## PbSnS2 (R-3m)
DFT-PBE results
volume per atom: 26 A^3/atom

## sodium hexafluoroantimonate (Fm3̄m)
DFT (LDA) results
average electron effective mass: 0.83 m0